Calculated properties

ωB97X-D3(BJ) run on the product complex of the gas-phase ligand exchange SiBr4 + AlI3 → SiBr3I + AlBrI2, singlet finished: Si–Br distance (bond broken in the reaction) = 4.02 Å, Si–Br Mayer BO (bond cleaved in the reaction) = 0.00, Al–I distance (bond broken in the reaction) = 2.77 Å, Al–I Mayer BO (bond cleaved in the reaction) = 0.48, Si-I bond distance (bond that forms during the reaction) = 2.45 Å, Si-I Mayer bond order (bond formed by the reaction) = 1.05
B3LYP-D4/C-PCM run on second transition state in the aqueous cleavage of the Si-Br bond of Si(SiH3)3-Br (a cluster model of silicon after a halogen's etch) by water, 4 further explicit waters, in pure water, associative path; at this point: Si-Br breaks and H transfer finished: Si–Br distance to the leaving group = 3.018 Å, magnitude of the imaginary vibrational frequency = 599 cm-1
ωB97X-D3(BJ) run on transition state of the gas-phase ligand exchange SiH2Br2 + SiH4 → SiH3Br + SiH3Br, reaction path with spin multiplicity 1 finished: length of the forming Si–Br bond = 2.66 Å, Mayer bond order of the forming Si-Br bond = 0.49